First-principles data

- MgZr6Bi2 [P-62m]: DFT (r2SCAN) nearest neighbours (Mg–Zr) 2.77 Å, nearest neighbours (Zr–Bi) 3.01 Å
- C12H16CaN12O16Rb2 [C2/m]: r²SCAN+rVV10 nearest neighbours (O–H) 0.98 Å, nearest neighbours (N–H) 1.03 Å, nearest neighbours (C–O) 1.22 Å, nearest neighbours (C–N) 1.35 Å, nearest neighbours (Ca–O) 2.36 Å, nearest neighbours (Rb–O) 2.90 Å
- LaInO3 [R-3c]: DFT (r2SCAN) nearest neighbours (In–O) 2.15 Å, nearest neighbours (La–O) 2.34 Å
- InGe2SbTe5 [P3m1]: r²SCAN+rVV10 nearest neighbours (Ge–Te) 2.81 Å, nearest neighbours (In–Te) 2.89 Å, nearest neighbours (Sb–Te) 3.00 Å
- SrTaTeO6 [P-31c]: DFT (r2SCAN) nearest neighbours (Ta–O) 2.00 Å, nearest neighbours (Te–O) 2.03 Å, nearest neighbours (Sr–O) 2.58 Å
- NbRhGe [Pnma]: DFT (r2SCAN) nearest neighbours (Rh–Ge) 2.44 Å, nearest neighbours (Nb–Ge) 2.71 Å
- Hf3PN6 [Cmc2_1]: DFT (r2SCAN) nearest neighbours (P–N) 1.62 Å, nearest neighbours (Hf–N) 2.11 Å
- Sr3PtSb2 [Pnma]: r²SCAN+rVV10 nearest neighbours (Pt–Sb) 2.79 Å, nearest neighbours (Sr–Pt) 3.14 Å
- CaAu2Sb [Fm-3m]: DFT (r2SCAN) nearest neighbours (Au–Sb) 3.05 Å, nearest neighbours (Ca–Au) 3.05 Å
- Sc4Ag2InGa [R-3m]: DFT (r2SCAN) nearest neighbours (Sc–Ga) 2.86 Å, nearest neighbours (Sc–Ag) 2.91 Å, nearest neighbours (Sc–In) 3.02 Å
- CuP2Se [Pbca]: r²SCAN+rVV10 nearest neighbours (P–P) 2.21 Å, nearest neighbours (Cu–P) 2.25 Å, nearest neighbours (P–Se) 2.29 Å
- PrMg2Ni9 [R-3m]: DFT (r2SCAN) nearest neighbours (Ni–Ni) 2.38 Å, nearest neighbours (Mg–Ni) 2.80 Å, nearest neighbours (Pr–Ni) 2.81 Å
- Mn3PdAl4 [Pmmm]: DFT (r2SCAN) nearest neighbours (Mn–Al) 2.62 Å, nearest neighbours (Pd–Al) 2.64 Å
- MgIrSi [Pnma]: DFT (r2SCAN) nearest neighbours (Ir–Si) 2.39 Å, nearest neighbours (Mg–Si) 2.75 Å
- LaFeIrSi2 [I-4m2]: DFT (r2SCAN) nearest neighbours (Fe–Si) 2.37 Å, nearest neighbours (Ir–Si) 2.37 Å, nearest neighbours (La–Si) 3.21 Å
- BaAg2InTe4 [I-42m]: r²SCAN+rVV10 nearest neighbours (In–Te) 2.80 Å, nearest neighbours (Ag–Te) 2.83 Å, nearest neighbours (Ba–Te) 3.56 Å